Calculated properties

Q: What does r2SCAN+rVV10 give for a neutral As vacancy in RhAs2 (P21/c)?
A: The vacancy formation energy of the most electronegative element is 3.25 eV and the total magnetic moment difference (cell with one vacancy minus perfect cell) is 0.00 μ_B.

Q: What does the study of a defect (r2SCAN, against HSE06's band edges, with one trapped carrier's self-interaction removed) give for Zn incorporated on the Ga sublattice in GaGeO3 (P-31m, #162)?
A: The ΔEf of the defect at midgap under optimal growth conditions for its formation is 1.82 eV.

Q: What does r2SCAN+rVV10 give for CaTl2 (P63/mmc, #194)?
A: The crystal elongation from the Wulff construction is 1, the degree of flatness of the equilibrium particle shape is 1.092, the average surface energy γ_avg of the Wulff particle is 0.70 J/m², the E_f of a 5 nm nanoparticle is -0.225 eV per atom and the Wulff shape sphericity Ψ is 0.96.

Task: estimate the r2SCAN result for Sc2Zr4N3 (P42/mnm, #136).
Answer: magnetization M 0.00 Bohr magnetons per atom